Simulation summary

Crystal & Space group & Case & Functional & Remark & Result & expt. \\
\hline
Hf$_{2}$S$_{6}$Ti & C2/m & - & r2SCAN+D3(BJ) & - & lattice parameter a 18.45 Å; b lattice parameter 3.556 Å; c 5.803 Å; density 5.210 g cm⁻³; average nearest-neighbor distance 2.474 Å; cell angle beta (conventional cell) 90.08 ° & - \\
RuNiAl6 & P-6m2 & (11-20) surface, 6.3 Å film & DFT-LDA & - & surface formation energy 1.44 J/m^2 & - \\
GaInSTe(100) & Pmn2$_{1}$ & thickness t = 6.1 Å & HSE06@PBE & doubtful & calculated E$_{gap}$ 0.81 eV & - \\
Ir3Te4Se4 & P-1 & Br substituting for Se (3-fold site), 1 in 12 & DFT (PBE) & doubtful: it includes the strain energy of another functional's geometry & substitutional energy 0.23 eV & - \\
IrPd$_{3}$ & Pm$\bar{3}$m & - & PET-OMat-S (machine-learned potential) & - & polycrystalline transverse sound velocity 2.261 km s⁻¹; θ$_{D}$ from the mean sound velocity 306.2 K & - \\
Ga$_{3}$In$_{3}$Se$_{4}$Te$_{2}$ & Cm & two-dimensional crystal, 2 ML & revTPSS & doubtful & electron affinity 4.11 eV & - \\
InBNSb & R3m & O substituting for N, 1 in 7 & DFT (PBE) & doubtful: it includes the strain energy of another functional's geometry & substitutional energy -1.41 eV & - \\
ZrCuSiAs & P4/nmm & (100) surface, 5.5 Å film & DFT (PBEsol) & - & work function φ 4.62 eV & - \\
rhombohedral YOF & R-3m & (0001) surface, 18.8 Å film & LAK & - & electron affinity 1.45 eV & - \\
rosiaite-type O$_{6}$PbSb$_{2}$ & - & neutral antimony vacancy, supercell size: 27 atoms & PBEsol0 & doubtful & M$_{tot}$ per cell 0.500 Bohr magnetons; largest single-site spin moment (m$_{max}$) 0.104 Bohr magnetons & - \\
GeC & Imm2 & neutral Ge vacancy (site 2 of 3), 30-atom cell & GFN1-xTB (tight binding) & - & electronic density of states near the Fermi level (within about 0.4 eV) 0.151 states/eV per atom & - \\
Ge$_{2}$N$_{4}$Sn & P2$_{1}$/m & neutral tin vacancy, supercell size: 28 atoms & DFT (PBEsol) & doubtful: the moment doesn't fit the electron count, so bands are partly filled on this k-mesh & M$_{tot}$ per cell 3.449 Bohr magnetons; largest single-site spin moment (m$_{max}$) 0.690 Bohr magnetons & - \\
ReSTe(001) & F$\bar{4}$3m & thickness t = 15.0 Å & DFT (PBE) & doubtful: it includes the strain energy of another functional's geometry & surface formation energy 0.49 J/m^2 & - \\
MgSSeZn(11$\bar{2}$0) & P3m1 & thickness t = 8.0 Å & HSE06@PBE & - & electron affinity 3.17 eV & - \\
Pb$_{2}$Pd(101) & I4/mcm & thickness t = 8.9 Å & DFT (r2SCAN) & doubtful: it includes the strain energy of another functional's geometry & surface formation energy 0.54 J/m^2 & - \\
Mg(311) & Fm$\bar{3}$m & thickness t = 9.5 Å & r2SCAN+D4 & - & work function φ 3.73 eV & Mg (phase not stated): work function 3.66 eV (relatively uncertain value, photoemission) \\
Hf2TiVN4 & P2/m & Sn substituting for V, 1 in 4 & DFT (PBE) & - & substitutional energy 5.25 eV & - \\
ordered InTe$_{0.5}$Se$_{0.5}$ & Cm & - & PET-MAD-S 1.6+D3(BJ) (machine-learned potential) & - & formation energy -0.56 eV/atom & - \\
ZrSi2N4 & Cc & - & vdW-DF-cx & doubtful: it includes the strain energy of another functional's geometry & formation energy -1.40 eV/atom & - \\
S$_{4}$TaZr & P2/m & neutral tantalum vacancy, 24-atom supercell, referenced to the pure elements & PBE+D3(BJ) & - & energy of formation 4.75 eV & - \\
AsIn$_{3}$P$_{2}$(100) & Imm2 & thickness t = 4.2 Å & r2SCAN+D4 & - & E$_{vac}$ − E$_{VBM}$ 5.51 eV & - \\
ordered Ge$_{0.5}$Sn$_{0.5}$O$_{2}$ & Cmmm & neutral germanium antisite on the tin site, 24-atom supercell, referenced to the pure elements & DFT (PBEsol) & - & energy of formation 0.12 eV & - \\
antifluorite Cl$_{6}$K$_{2}$Pt(110) & - & thickness t = 13.7 Å & BLYP & - & electron affinity 4.76 eV & - \\
ordered MoS$_{1.5}$Se$_{0.5}$ & Cm & two-dimensional crystal, 1 layer thick & PBE+D3(BJ) & doubtful & E$_{vac}$ − E$_{VBM}$ 5.92 eV & - \\
Br$_{2}$CrI & - & two-dimensional crystal & DFT (r2SCAN) & doubtful: it includes the strain energy of another functional's geometry & alloy formation energy referenced to the corresponding CrI$_{3}$ and CrBr$_{3}$ sheets 6.422 meV per atom & - \\
YGaAl2N4 & C2/m & - & DFT (r2SCAN) & - & mean atomic volume 10.2 Å3/atom & - \\
AlLiO$_{2}$(001) & P4$_{1}$2$_{1}$2 & thickness t = 6.3 Å & PW91 & doubtful: it includes the strain energy of another functional's geometry & surface formation energy 1.70 J/m^2 & - \\
AlCu & R-3m & (11-20) surface, 5.5 Å film & DFT (PBEsol) & - & surface formation energy 1.35 J/m^2 & - \\
GeO$_{4}$Sn$_{2}$Zn & Pm & - & mBJ & - & effective mass of electrons 0.63 m0 & - \\
K2BaSi4 & Ima2 & neutral K vacancy (10-fold site), 28-atom cell, from the pure elements & RPBE & doubtful: it includes the strain energy of another functional's geometry & energy of formation 0.88 eV & - \\
AuCa$_{3}$ & Pnma & - & DFT (PBE) & - & electronic density of states near the Fermi level (within about 0.4 eV) 0.830 states/eV per atom & - \\
ReSi$_{4}$Ta(100) & C2/m & thickness t = 7.9 Å & WC & doubtful: it includes the strain energy of another functional's geometry & surface formation energy 2.35 J/m^2 & - \\